compound; space group; functional; result
KAuBr2Cl2; C2/c, No. 15; r2SCAN+rVV10; elastic constant C46 -4.4 GPa
Tl3WF6 (thallium tungsten fluoride); C2/m, No. 12; r2SCAN+U; m_e* 0.60 m0